Q: What does r2SCAN+rVV10 give for the reaction PH* → P* + H* (decomposition of an adsorbed fragment; the group's H moves to a surface Ge atom that is two bonds from its site) bridging the two atoms of one dimer (Ge and Ge) on otherwise clean 1 ML Ge/Si(001)-(2×1) (2.36 nm² slab cell)?
A: The TS distance between the H and Ge atoms that become bonded is 1.69 Å, the TS bond length of the P–H bond that is cleaved is 2.18 Å and the lower-bound estimate of the transition structure's imaginary frequency is 682 cm⁻¹.